| crystal | system | theory | remark | result |
|---|---|---|---|---|
| subsurface N (interstitial) at stepped Rh(211) | least tightly bound of 7 adsorbed N per cell (9.9 per nm²), incorporated at its most favorable site 2.15 to 4.3 Å into the slab, with the others kept on the surface | rev-vdW-DF2 | metastable, as a structure with another adatom moved lies lower | frozen-host frequency of the lowest-lying of the three vibrational modes of the nitrogen atom 599 cm^-1; middle of three vibrational eigenfrequencies with only the N atom free to move 602 cm^-1; highest of three vibrational eigenfrequencies with only the N atom free to move 694 cm^-1 |
| interstitial N in the Ru(10-11) subsurface | 1.5 N nm⁻², minimum-energy subsurface site no deeper than 2.15 Å | rev-vdW-DF2 | - | frozen-host frequency of the lowest-lying of the three vibrational modes of the nitrogen atom 528 cm^-1; middle of three vibrational eigenfrequencies with only the N atom free to move 626 cm^-1; highest of three vibrational eigenfrequencies with only the N atom free to move 731 cm^-1 |
| TS for N hopping inward at the stepped Ir(211) face | the least strongly bound of 5.5 N/nm² adsorbed atoms (4 per cell), the others staying on the surface, on the path between its preferred site in the top 2.15 Å and its preferred site 2.15 to 4.3 Å below the surface | rev-vdW-DF2 | - | lower transverse-mode frequency of nitrogen in the rigid-lattice approximation 652 cm^-1; upper transverse-mode frequency of nitrogen in the rigid-lattice approximation 872 cm^-1 |
| interstitial N in the Pt(111) subsurface | N coverage 10.6 atoms/nm² (5 per cell), most weakly bound atom at its most stable subsurface site within 2.15 Å of the surface, the rest staying adsorbed | rev-vdW-DF2 | - | frozen-host frequency of the lowest-lying of the three vibrational modes of the nitrogen atom 534 cm^-1; middle of three vibrational eigenfrequencies with only the N atom free to move 605 cm^-1; highest of three vibrational eigenfrequencies with only the N atom free to move 632 cm^-1 |